Computed values

compound	symmetry	system	theory	remark	heat of formation [eV per atom]	observed
LaYGe4	P6/mmm, No. 191	periodic 2/2 multilayer	optB88-vdW	doubtful: it includes the strain energy of another functional's geometry	-0.56	-
C15 CaAl2	Fd-3m, No. 227	-	WC	doubtful: it includes the strain energy of another functional's geometry	-0.35	formation enthalpy -100 kJ/mol
FeCoPt4Ni2	Pmmm, No. 47	periodic 1/1 multilayer	PET-OMat-S (machine-learned potential)	-	-0.16	-
LuSbPNF2	Pm	2 + 2 superlattice	PET-MAD-S 1.6 (machine-learned potential)	-	-1.75	-
Ti2CuRuNi2Al2	P4mm	2 + 2 superlattice	PET-OMat-S (machine-learned potential)	-	-0.50	-
AlInB4P4As2	P-4m2	2 + 2 superlattice	PBEsol	-	-0.07	-
WMoP2SbAs	Cm, No. 8	periodic 1/1 multilayer	r2SCAN	-	-0.13	-
TiNbCo2Pt2Al2	Pmmm, No. 47	periodic 1/1 multilayer	LDA	doubtful: it includes the strain energy of another functional's geometry	-0.54	-
Ru2Ni2GeSi3	Pm, No. 6	-	PBE	-	-0.50	-
Pd2Ni2SeSTe2	P3m1, No. 156	periodic 1/1 multilayer	PBEsol	-	-0.20	-
HfTiCO	R3m, No. 160	-	SevenNet-0 (machine-learned potential)	-	-1.80	-
ThBi3	Pm-3m	-	SCAN	doubtful: it includes the strain energy of another functional's geometry	-0.35	-